{"formula": "reaction CH3OH* → CH3* + OH* on Si-terminated IrSi(011) (axes b < a < c)", "xc": "optB88-vdW//rev-vdW-DF2", "remark": "the same calculation in rev-vdW-DF2 missed its lab check", "forward barrier E_a,fwd, referenced to the adsorbed reactant [eV]": 1.03, "transition-state energy relative to the gas-phase reactant [eV]": 0.07}
{"formula": "dissociation of adsorbed BH into adsorbed B and H on Rh(111)", "xc": "r²SCAN+rVV10//rev-vdW-DF2", "remark": "the same calculation in rev-vdW-DF2 missed its lab check; the slab's lower magnetic state isn't used", "forward barrier E_a,fwd, referenced to the adsorbed reactant [eV]": 0.39}
{"formula": "reaction MoCp(CO)2(NO)* → MoCp(CO)(NO)* + CO* on Mo(110) precovered with 1.1 (Cp) per nm²", "case": "A = 1.75 nm²", "xc": "RPBE//rev-vdW-DF2", "remark": "it may split as it lands; the barrier may be too high, as the path starts above the reactants' lowest state", "forward barrier E_a,fwd, referenced to the adsorbed reactant [eV]": 0.55}
{"formula": "the reaction CHCHC* → CHC* + CH* on Ni(111)", "xc": "rev-vdW-DF2", "remark": "this method missed its lab check", "forward barrier E_a,fwd, referenced to the adsorbed reactant [eV]": 0.92}
{"formula": "the reaction P2* → 2 P* on Al-terminated θ-CuAl2(001)", "xc": "r²SCAN+rVV10//rev-vdW-DF2", "remark": "the same calculation in rev-vdW-DF2 missed its lab check; the surface itself rearranges", "forward barrier E_a,fwd, referenced to the adsorbed reactant [eV]": 0.07}
{"formula": "the reaction Mo(NH2)F* → Mo(HF)(NH)* on Mo/N-terminated β-Mo2N(001)", "xc": "r²SCAN+rVV10//rev-vdW-DF2", "remark": "the same calculation in rev-vdW-DF2 missed its lab check", "forward barrier E_a,fwd, referenced to the adsorbed reactant [eV]": 2.57}
{"formula": "reaction Ru(dmbd)(CO)2* → Ru(dmbd)(CO)* + CO* on Ru(10-11)", "case": "dmbd: 2,3-dimethylbutadiene", "xc": "RPBE//rev-vdW-DF2", "forward barrier E_a,fwd, referenced to the adsorbed reactant [eV]": 0.03}
{"formula": "the reaction CH3CH(CH3)OH* → CH3CH(CH2)OH* + H* on W(110)", "xc": "r²SCAN+rVV10//rev-vdW-DF2", "remark": "the same calculation in rev-vdW-DF2 missed its lab check", "forward barrier E_a,fwd, referenced to the adsorbed reactant [eV]": 0.65, "transition-state energy relative to the gas-phase reactant [eV]": -0.56}
{"formula": "surface dissociation step NH2* + * → NH* + H* on N/Ti-terminated TiN(100)", "xc": "rev-vdW-DF2", "remark": "this method missed its lab check", "forward barrier E_a,fwd, referenced to the adsorbed reactant [eV]": 1.61}
{"formula": "the reaction W((CH3)3CN)2(CH3NCH2)(N(CH3)2)* → W((CH3)3CN)2(N(CH3)2)* + CH3NCH2* on Si-terminated tetragonal WSi2(112)", "xc": "r²SCAN+rVV10//rev-vdW-DF2", "remark": "the same calculation in rev-vdW-DF2 missed its lab check; the barrier may be too low, as DFT didn't follow the whole path", "forward barrier E_a,fwd, referenced to the adsorbed reactant [eV]": 0.54}
{"formula": "decomposition of SiClF3* into SiF3* and Cl* over the Mo/Si-terminated (110) facet of MoSi2 in its tetragonal phase", "xc": "r²SCAN+rVV10//rev-vdW-DF2", "remark": "the same calculation in rev-vdW-DF2 missed its lab check", "forward barrier E_a,fwd, referenced to the adsorbed reactant [eV]": 0.45, "transition-state energy relative to the gas-phase reactant [eV]": -0.09}
{"formula": "MoF6* → MoF5* + F* on the Si-terminated Mo3Si(110) surface", "xc": "r²SCAN+rVV10//rev-vdW-DF2", "remark": "the same calculation in rev-vdW-DF2 missed its lab check; the barrier may be too low, as DFT didn't follow the whole path", "forward barrier E_a,fwd, referenced to the adsorbed reactant [eV]": 0.92, "transition-state energy relative to the gas-phase reactant [eV]": -1.67}
{"formula": "loss of one Cl ligand from Al(N(CH3)2)Cl2* to form Al(N(CH3)2)Cl* and Cl* on RuAl(100) with Al termination", "xc": "RPBE//rev-vdW-DF2", "forward barrier E_a,fwd, referenced to the adsorbed reactant [eV]": 0.42, "transition-state energy relative to the gas-phase reactant [eV]": -1.25}
{"formula": "reaction cyclo[C(CH3)CH2CH2CHCH]* → MeCpH* + H* on Si-terminated PtSi(011) (axes b < a < c)", "case": "MeCpH: 1-methylcyclopentadiene", "xc": "optB88-vdW//rev-vdW-DF2", "remark": "the same calculation in rev-vdW-DF2 missed its lab check", "forward barrier E_a,fwd, referenced to the adsorbed reactant [eV]": 0.92}
{"formula": "the reaction SiH3OCH(CH3)2* → CH3CH(CH3)O* + SiH3* on Si-terminated C54-TiSi2(111)", "xc": "optB88-vdW//rev-vdW-DF2", "remark": "the same calculation in rev-vdW-DF2 missed its lab check; a lower path, on which other bonds change too, may exist; the barrier may be too low, as DFT didn't follow the whole path; DFT didn't follow the whole path", "forward barrier E_a,fwd, referenced to the adsorbed reactant [eV]": 0.77, "transition-state energy relative to the gas-phase reactant [eV]": 0.04}
{"formula": "surface dissociation step Al(CH3)2F* + * → Al(CH3)2* + F* on Al/Ir-terminated IrAl(110)", "xc": "r²SCAN+rVV10//rev-vdW-DF2", "remark": "the same calculation in rev-vdW-DF2 missed its lab check", "forward barrier E_a,fwd, referenced to the adsorbed reactant [eV]": 1.17, "transition-state energy relative to the gas-phase reactant [eV]": -1.24}
{"formula": "reaction AlCpI* → AlI* + (Cp)* on Al/Sc-terminated Al3Sc(111)", "xc": "RPBE//rev-vdW-DF2", "forward barrier E_a,fwd, referenced to the adsorbed reactant [eV]": 0.35}
{"formula": "reaction Ir(EtCp)(chd)* → Ir(cyclo[C(CHCH3)CHCHCHCH])(chd)* + H* on Ir(211)", "case": "chd: 1,3-cyclohexadiene", "xc": "RPBE//rev-vdW-DF2", "remark": "the saddle is mainly another motion than the bond's breaking", "forward barrier E_a,fwd, referenced to the adsorbed reactant [eV]": 0.40, "transition-state energy relative to the gas-phase reactant [eV]": -1.51}
{"formula": "reaction Ni(CH3CH(CH3)NC(CH3)NC(CH3)CH3)(iPr-amd)* → Ni(iPr-amd)* + CH3CH(CH3)NC(CH3)NC(CH3)CH3* on Al/Ni-terminated NiAl(110)", "case": "iPr-amd: N,N'-diisopropylacetamidinate", "xc": "rev-vdW-DF2", "remark": "this method missed its lab check", "forward barrier E_a,fwd, referenced to the adsorbed reactant [eV]": 0.95}
{"formula": "the reaction C2H6* → 2 CH3* on Si-terminated NiSi2(111)", "xc": "optB88-vdW//rev-vdW-DF2", "remark": "the same calculation in rev-vdW-DF2 missed its lab check", "forward barrier E_a,fwd, referenced to the adsorbed reactant [eV]": 2.18, "transition-state energy relative to the gas-phase reactant [eV]": 1.92}
{"formula": "reaction Rh(acac)3* → Rh(CH3C(O)CC(CH3)O)(acac)2* + H* on Al/Rh-terminated RhAl(110)", "case": "acac: acetylacetonate", "xc": "RPBE//rev-vdW-DF2", "remark": "the reactant is unbound in this method, so this means little", "forward barrier E_a,fwd, referenced to the adsorbed reactant [eV]": 0.92}
{"formula": "reaction Rh(acac)3* → Rh(acac)2* + acac* on Si-terminated MnP-type RhSi(011) (axes b < a < c)", "case": "acac: acetylacetonate", "xc": "optB88-vdW//rev-vdW-DF2", "remark": "the same calculation in rev-vdW-DF2 missed its lab check; the path may rise further; only an estimate, as no saddle converged", "forward barrier E_a,fwd, referenced to the adsorbed reactant [eV]": 0.42, "transition-state energy relative to the gas-phase reactant [eV]": -1.43}
{"formula": "the reaction AlBrI3* → AlI3* + Br* on Al-terminated γ-TiAl(110)", "xc": "optB88-vdW//rev-vdW-DF2", "remark": "the same calculation in rev-vdW-DF2 missed its lab check; a reactant or product has no intact minimum", "forward barrier E_a,fwd, referenced to the adsorbed reactant [eV]": 0.46}
{"formula": "surface dissociation step CNC(CH3)NC* + * → CNC(CH2)NC* + H* on Co/Si-terminated CoSi(100)", "xc": "rev-vdW-DF2", "remark": "this method missed its lab check", "forward barrier E_a,fwd, referenced to the adsorbed reactant [eV]": 0.98}